[HSE06] PtNiCu2 [I4/mmm]: DOS within ~0.2 eV of EF = 0.435 states/eV per atom
[HSE06+D3(BJ)] PtSeTe [P-3m1, no. 164], [1-100] axis strained by -2.25%, remaining dimensions unchanged: lowest zone-centre optic mode frequency (negative when imaginary) = 52.61 cm⁻¹
[r²SCAN] Al3BN2P2 [P-4m2, no. 115], biaxial ε∥ = +2.4%, (001) plane: lowest zone-centre optic mode frequency (negative when imaginary) = 189.1 cm⁻¹
[PBEsol+DMFT] Cu2CdO4 [I41/amd]: maximum long-time d-shell magnetic moment in the paramagnetic phase = 0.000 Bohr magnetons, largest instantaneous d-shell magnetic moment = 0.832 Bohr magnetons